Calculated properties

Task: estimate the HSE06 result for ScIn2Al2N5 in Cm.
Answer: bulk modulus K 168 GPa

Task: estimate the PBEsol result for Ta2VW3 in P4/mmm.
Answer: bulk modulus K 261 GPa

Task: estimate the MACE-MPA-0 (machine-learned potential) result for NaMg2AlSe2S2 in Fmm2.
Answer: bulk modulus K 41 GPa

Task: estimate the HSE06 result for Ti5Si3O in P63/mcm.
Answer: bulk modulus K 181 GPa

Q: What does MACE-MPA-0 (machine-learned potential) give for Sr₃CoRh₂Ir₃Ge₆ in F222, no. 22?
A: The bulk modulus K is 77 GPa.

Q: What does PBEsol give for Mg5Pd4Sn in P4/mmm?
A: The bulk modulus K is 81 GPa.

Q: What does PBEsol give for MoCo₂Al in Fm3̄m, no. 225?
A: The bulk modulus K is 218 GPa.

Q: What does PET-OMAD-S+D3(BJ) (machine-learned potential) give for In2GaP2As in Cm?
A: The bulk modulus K is 69 GPa.

Task: estimate the PET-OMAD-S (machine-learned potential) result for BaMgAu2Zn2 in P-3m1.
Answer: bulk modulus K 59 GPa

Task: estimate the r2SCAN result for Ti3Mo2C5 in C2/m.
Answer: bulk modulus K 303 GPa

Q: What does PET-OMAD-S (machine-learned potential) give for Sc₄Zr₅ in I4/mmm, no. 139?
A: The bulk modulus K is 65 GPa.

Task: estimate the MACE-MPA-0 (machine-learned potential) result for Pd₃PtSi₈ in C2/m, no. 12.
Answer: bulk modulus K 152 GPa

Task: estimate the PBEsol result for Mg₈La in I4/mmm, no. 139.
Answer: bulk modulus K 37 GPa

Task: estimate the PET-OMAD-S (machine-learned potential) result for CsRbNbVN₄ in F4̄3m, no. 216.
Answer: bulk modulus K 104 GPa

Task: estimate the PBEsol result for MgCu₂SiS₂Se₂ in Fmm2, no. 42.
Answer: bulk modulus K 76 GPa

Task: estimate the MACE-MPA-0 (machine-learned potential) result for Hf₃ZrTi₄Al₆ in Imm2, no. 44.
Answer: bulk modulus K 107 GPa

Q: What does r2SCAN give for TiP₄ in Cmmm, no. 65?
A: The bulk modulus K is 105 GPa.

Q: What does PBEsol give for Mg2Sn2GeO8 in C2/m?
A: The bulk modulus K is 99 GPa.

Q: What does PBEsol give for SrSiV₂O₈ in P3̄, no. 147 (remark: doubtful: the cell is unstable against strain in DFT)?
A: The bulk modulus K is 77 GPa.

Q: What does PET-OMAD-S+D3(BJ) (machine-learned potential) give for W₂MoSe₂S₂Te₂ in Cm, no. 8?
A: The bulk modulus K is 74 GPa.

Task: estimate the PBEsol result for HfTi₂Zn₃ in P4/mmm, no. 123.
Answer: bulk modulus K 126 GPa

Q: What does PBEsol give for Li4Sr4As3P in Pm?
A: The bulk modulus K is 43 GPa.

Q: What does PBEsol give for Pd₅Ag₄ in I4/mmm, no. 139?
A: The bulk modulus K is 162 GPa.

Task: estimate the MACE-MPA-0 (machine-learned potential) result for La₃Ag₃Ga₆Al₂In in F222, no. 22.
Answer: bulk modulus K 71 GPa

Task: estimate the SevenNet-0 (machine-learned potential) result for chalcopyrite CdGeP₂.
Answer: bulk modulus K 61 GPa

Q: What does PBEsol give for Ba₂ZnAl in R3m, no. 160?
A: The bulk modulus K is 13 GPa.

Task: estimate the PET-MAD-S 1.6 (machine-learned potential) result for CsGeSbBr₆ in P312, no. 149.
Answer: bulk modulus K 16 GPa

Q: What does PET-OMat-S (machine-learned potential) give for Ga₃Al₂N₂Sb₂P in Cm, no. 8?
A: The bulk modulus K is 80 GPa.

Task: estimate the r2SCAN result for TlAlPo₂ in I4/mcm, no. 140.
Answer: bulk modulus K 24 GPa

Q: What does r²SCAN+D3(BJ) give for SrCaSCl₂ in P2/m, no. 10?
A: The bulk modulus K is 23 GPa.

Task: estimate the PET-OMat-S (machine-learned potential) result for CoCu₂Al in C2/m, no. 12.
Answer: bulk modulus K 148 GPa

Q: What does SevenNet-0 (machine-learned potential) give for BaCuTeO₆ in P312, no. 149?
A: The bulk modulus K is 77 GPa.